Calculated properties

Within OFR2, foordite tin niobate (+4.5% biaxial strain in the (001) plane, other dimensions held) is found to have a calculated Eg^dir of 2.230 eV. Zn2HgBe2Se5 (R3m) (-1.5% uniaxial strain along [11-20]) was studied in hybrid DFT (HSE06), where its calculated Eg^dir equals 1.463 eV. KInBr3 (R-3) was studied in DFT-PBEsol, where its calculated Eg^dir equals 1.536 eV. C10H3Br2Cl2IN2 (P1) was studied in r2SCAN+D3(BJ), where its calculated Eg^dir equals 3.366 eV.